r2SCAN+D3(BJ)-ATM predicts that ordered In0.25Al0.75P0.25As0.75 in No. 25 (at 4 GPa) has a frequency of the lowest Γ-point optical mode (negative values denote imaginary frequencies) of 56.71 1/cm, a relative permittivity εr (electronic contribution, averaged over directions) of 8.460 and a zero-frequency electronic refractive index (directional average) of 2.909.
SevenNet-0 (machine-learned potential) predicts that ZnAg2SiS4 in No. 82 has a frequency of the lowest Γ-point optical mode (negative values denote imaginary frequencies) of 36.65 1/cm.
DFT-r2SCAN gives PbSn2Si in No. 160 a frequency of the lowest Γ-point optical mode (negative values denote imaginary frequencies) of 18.94 1/cm.
DFT-r2SCAN predicts that GaAlAsSb in P3m1 (at 6 GPa) (remark: doubtful: the pseudopotential, basis or grid may have caused an error) has a frequency of the lowest Γ-point optical mode (negative values denote imaginary frequencies) of 49.28 1/cm.
SevenNet-0 (machine-learned potential) gives ordered Al1.5Ga0.5S2Te in No. 8 a frequency of the lowest Γ-point optical mode (negative values denote imaginary frequencies) of 24.37 1/cm.
DFT-PBEsol gives ordered Mg0.5Zn0.5Se in No. 115 (at 4 GPa) a frequency of the lowest Γ-point optical mode (negative values denote imaginary frequencies) of 59.40 1/cm, a κl,avg (300 K) of 8.887 W/m·K, a lattice contribution to the thermal conductivity normal to the c axis at 300 K of 9.776 W/m·K, a c-axis component of the lattice thermal conductivity tensor at 300 K of 7.109 W/m·K and an orientation-averaged phonon thermal conductivity at 300 K for isotopically pure material of 9.193 W/m·K.
r2SCAN+D3(BJ) gives ordered GeS0.5Se1.5 in No. 8 a frequency of the lowest Γ-point optical mode (negative values denote imaginary frequencies) of 55.38 1/cm.
rVV10 predicts that PtHf2S6 in No. 164 (-1% uniaxial strain along [11-20]) has a frequency of the lowest Γ-point optical mode (negative values denote imaginary frequencies) of 21.73 1/cm.